With HISS, we obtain for a Cd$_3$ZnS$_3$Te(010) slab in Cm, no. 8 (t$_{film}$ = 10.3 Å) an EA of 3.7 eV.
Calculations on a free-standing 2D crystal of Al$_2$Si$_2$P$_3$Br$_3$ in P31m, no. 157 (1L) with r²SCAN+D3(BJ) (remark: doubtful) yield an EA of 3.5 eV.
With GGA-PBEsol, we obtain for a CdSnAsSb(010) slab in Cc, no. 9 (t$_{film}$ = 9.0 Å) an EA of 4.3 eV.
With vdW-DF2, we obtain for a CdHg$_4$SSe$_4$(100) slab in I$\bar{4}$m2, no. 119 (t$_{film}$ = 8.6 Å) an EA of 5.2 eV.
Calculations on a double perovskite La$_2$ZnPtO$_6$(010) slab (t$_{film}$ = 11.4 Å) with r²SCAN yield an EA of 4.6 eV.
Calculations on an AlGeO$_3$(10$\bar{1}$0) slab in P$\bar{3}$1m, no. 162 (t$_{film}$ = 8.4 Å) with HSE yield an EA of 2.9 eV.
Calculations on a MgInBr$_3$(010) slab in Pnma, no. 62 (t$_{film}$ = 3.9 Å) with AM05 yield an EA of 2.3 eV.
Calculations on a Tl$_4$SSe(010) slab in C2/m, no. 12 (t$_{film}$ = 6.5 Å) with vdW-DF2 yield an EA of 3.8 eV.
With r²SCAN+D4, we obtain for a Cd$_3$HgS$_3$Se(010) slab in Cm, no. 8 (t$_{film}$ = 10.4 Å) an EA of 4.4 eV.
Calculations on the (11-20) surface of MgCdTe2 in R3m (6.9 Å film) with LDA yield an EA of 3.7 eV.
With r²SCAN, we obtain for a BeCdSe$_2$(100) slab in Pna2$_1$, no. 33 (t$_{film}$ = 10.1 Å) an EA of 3.7 eV.
With SCAN, we obtain for a MgPb$_3$SnS$_5$(11$\bar{2}$0) slab in R3m, no. 160 (t$_{film}$ = 8.1 Å) (remark: doubtful: the cells may differ in a second way, such as a distortion that only some of them made, so their differences needn't come from the stated change) an EA of 3.1 eV.
Calculations on an AgAsO$_3$(110) slab in C2/m, no. 12 (t$_{film}$ = 8.2 Å) with r²SCAN yield an EA of 4.3 eV.
Calculations on a (110) thin film of Mg$_2$Cr$_2$O$_7$ (slab thickness of about 15 Å, surface indexed in the ordered cell) with GGA-PBEsol yield an EA of 4.5 eV.
Calculations on a CdCN$_2$(11$\bar{2}$0) slab in R$\bar{3}$m, no. 166 (t$_{film}$ = 5.3 Å) with r²SCAN+D3(BJ) yield an EA of 2.6 eV.
Calculations on a MgCuP(11$\bar{2}$0) slab in P6$_3$mc, no. 186 (t$_{film}$ = 11.8 Å) with AM05 yield an EA of 2.9 eV.
Calculations on a Sr$_3$SeTe$_2$(001) slab in Immm, no. 71 (t$_{film}$ = 13.8 Å) with r²SCAN yield an EA of 2.6 eV.
Calculations on a Sc$_3$AuO$_6$(100) slab in P$\bar{1}$, no. 2 (t$_{film}$ = 9.6 Å) with GGA-PBEsol yield an EA of 3.6 eV.
With r²SCAN+D3(BJ)-ATM, we obtain for a Cd$_2$ZnTe$_3$(010) slab in Cc, no. 9 (t$_{film}$ = 20.2 Å) an EA of 3.9 eV.
With r²SCAN, we obtain for a sheet of LiO2Cl in P42/ncm (3 layers) an EA of 1.8 eV.
Calculations on a CaWO$_4$(101) slab in I4$_1$/a, no. 88 (t$_{film}$ = 14.2 Å) with GGA-PBEsol yield an EA of 2.1 eV.
With sX-LDA, we obtain for a Sr$_2$CdO$_3$(10$\bar{1}$0) slab in P$\bar{3}$m1, no. 164 (t$_{film}$ = 15.4 Å) (remark: doubtful: the cells may differ in a second way, such as a distortion that only some of them made, so their differences needn't come from the stated change) an EA of 2.2 eV.
With GGA-PBEsol, we obtain for the (010) surface of In2GaAl2As5 in Imm2 (8.3 Å film) an EA of 4.1 eV.
Calculations on the (110) surface of Tl4InBr5 in I4/m (14.6 Å film) with GGA-PBEsol yield an EA of 3.1 eV.
With r²SCAN, we obtain for a MgZnO$_2$(100) slab in Pmma, no. 51 (t$_{film}$ = 14.8 Å) an EA of 2.3 eV.
With r²SCAN+D3(BJ), we obtain for the (100) surface of AgBiSF2 in Cmcm (7.6 Å film) an EA of 3.3 eV.
With HISS+SOC, we obtain for a CsRbH$_2$Cl$_4$(100) slab in I422, no. 97 (t$_{film}$ = 10.7 Å) an EA of 1.2 eV.
With r²SCAN+D4, we obtain for the (010) surface of Cd4ZnSeTe4 in Cm (6.7 Å film) an EA of 3.6 eV.
Calculations on a Cd$_5$Se$_4$Te(100) slab in I$\bar{4}$, no. 82 (t$_{film}$ = 9.7 Å) with r²SCAN+D3(BJ) yield an EA of 4.4 eV.
With GGA-PBEsol, we obtain for a MgHg$_3$SeTe$_3$(11$\bar{2}$0) slab in R3m, no. 160 (t$_{film}$ = 4.5 Å) an EA of 3.8 eV.
Calculations on a CdSnZn$_2$Te$_4$(100) slab in I$\bar{4}$, no. 82 (t$_{film}$ = 16.3 Å) with LDA yield an EA of 4.4 eV.
Calculations on the (10-10) surface of Pb6Se5Te in P-3m1 (7.5 Å film) with GGA-PBEsol yield an EA of 4.2 eV.